| Compound | Space group | System | Method | Result |
|---|---|---|---|---|
| NbRh3 | Pm-3m | - | r²SCAN | mean Nb on-site force constant 156 N/m; mean Rh on-site force constant 193 N/m |
| Na5GeP3 | P21/c, monoclinic | T = 300 K | r²SCAN | κ_lat 0.84 W/(m·K); isotopically pure κph 0.85 W/(m·K); lattice thermal conductivity at a crystallite size of 100 nm 0.79 W/(m·K); lattice component of thermal diffusivity 0.47 mm²/s; volumetric specific heat at constant volume 1.81 MJ/(m³ K); heat-capacity-weighted anharmonic linewidth (% of frequency) 4.3 |